DFT results

aluminum nitride, pair made of a substitutional Mg impurity at the Al site and a substitutional Sc impurity at the Al site, charge 0, spin 1/2, about Cs symmetry, nucleus: N with 4 Al at 1.89 Å, 2.9 Å from the atom with the most spin, mean of 2 alike
functional: PBEsol on HSE06 geometries
isotropic ¹⁴N hyperfine coupling a: 1.54 MHz
axial ¹⁴N hyperfine coupling b (A∥ = a + 2b): 2.92 MHz
quadrupole coupling eQVzz/h of ¹⁴N: 0.33 MHz
net spin on the atom (in its Voronoi cell): 0.056 electrons

hexagonal boron nitride, pair made of a substitutional Be impurity at the B site and a substitutional C impurity at the N site, at the measured lattice, charge 0, spin 1, about C2v symmetry, nucleus: N with 3 B at 1.44 to 1.46 Å, 2.4 Å from the atom with the most spin, mean of 2 alike
functional: r2SCAN on HSE06 geometries
remark: the ground state is unsure; in a test radical the isotropic part was over 25% off the all-electron value
isotropic ¹⁴N hyperfine coupling a: 8.18 MHz
axial ¹⁴N hyperfine coupling b (A∥ = a + 2b): -1.31 MHz

gallium nitride, pair made of a substitutional Al impurity at the Ga site and a F interstitial, charge 0, spin 1/2, about Cs symmetry, nucleus: N with 4 Ga at 1.93 to 1.97 Å, 2.69 Å from the atom with the most spin
functional: DD-PBE0 on HSE06 geometries
remark: this charge is never the stable one
isotropic ¹⁴N hyperfine coupling a: 15.6 MHz
axial ¹⁴N hyperfine coupling b (A∥ = a + 2b): 4.47 MHz
quadrupole coupling eQVzz/h of ¹⁴N: 0.30 MHz
net spin on the atom (in its Voronoi cell): 0.082 electrons